Simulation summary

## La3Ir4Ge4 in I-43m
r2SCAN results
net magnetization: 0.09 μB per atom

## Pt2Ge6Ir2S7 in Cmc2_1, No. 36
r2SCAN results
net magnetization: 0.00 μB per atom

## magnesium hydroxychloride in R3m, No. 160
r2SCAN results
net magnetization: 0.00 μB per atom

## NiAuCrS3 in P3m1, No. 156
r2SCAN results
net magnetization: 0.00 μB per atom

## MgTa3C4 in Pm-3m, No. 221
r2SCAN results
net magnetization: 0.00 μB per atom

## gold(I) nitride in Pm-3m, No. 221
r2SCAN results
net magnetization: 0.00 μB per atom

## TlBH4 in Pnma
r2SCAN results
net magnetization: 0.00 μB per atom

## CdGeO3 ilmenite in R-3
rev-vdW-DF2 results
net magnetization: 0.00 μB per atom

## Pb2BeTeO6 in Fm-3m, No. 225
r2SCAN results
net magnetization: 0.00 μB per atom

## potassium fluoride in Pm-3m, No. 221
r2SCAN results
net magnetization: 0.00 μB per atom

## Na2BeSbH in R3m, No. 160
r2SCAN results
net magnetization: 0.00 μB per atom

## K2BaAs4S10 in P1, No. 1
r2SCAN+rVV10 results
net magnetization: 0.00 μB per atom

## ZrNbP in P-62m
r2SCAN results
net magnetization: 0.00 μB per atom

## Tl2Sn2S3 in C2/c
r2SCAN results
net magnetization: 0.00 μB per atom

## LuCo2Si2 in I4/mmm
r2SCAN results
net magnetization: 0.00 μB per atom

## Zn2Mo3O8 in R3m, No. 160
r2SCAN results
net magnetization: 0.00 μB per atom

## Rb2TlGe3F9 in P3m1
r2SCAN results
net magnetization: 0.00 μB per atom

## ScCuBe2 in Cmcm
r2SCAN results
net magnetization: 0.00 μB per atom

## FeP4 in P21/c
r2SCAN results
net magnetization: 0.00 μB per atom

## Na5Li2Hg in Pmma, No. 51
r2SCAN results
net magnetization: 0.00 μB per atom

## Ti4MoTe4 in I4/m, No. 87
PBEsol results
net magnetization: 0.00 μB per atom

## niobium dioxide bromide in Ama2, No. 40
r2SCAN+rVV10 results
net magnetization: 0.00 μB per atom

## copper beta-alumina (CuAl11O17)
r2SCAN results
net magnetization: 0.00 μB per atom

## BeAuAlO3 in R3m, No. 160
r2SCAN results
net magnetization: 0.00 μB per atom